{"formula": "clean GaAs(001) beta2(2x4)", "case": "neutral B atom on Ga's site, in-plane supercell area 2.55 nm²", "xc": "r2SCAN+rVV10", "mean length of the B atom's bonds to the host (in the second atomic layer (a fourfold site)) [Å]": 2.16, "mean length of the B atom's bonds to the host (in the second atomic layer (a threefold site)) [Å]": 2.04, "mean host–B bond length, layer 4 [Å]": 2.14, "average bond length between a B atom in the sixth atomic layer and its host neighbors [Å]": 2.15}